First-principles data

PET-MAD-S 1.6 (machine-learned potential) predicts that ScYN2 (space group P3m1) has a volume of 13.0 Å³ per atom.
PBE gives CsP4F13 (space group I-4) (uniaxially strained by -1.5% along [001]) a volume of 18.8 Å³ per atom.